Simulation summary

Compound  Space group  System  Theory  Density of states within about 0.2 eV of the Fermi energy [states/eV per atom]
Y2Au2Bi  P4/mbm  (100) surface, 3.9 Å film  HSE12  0.314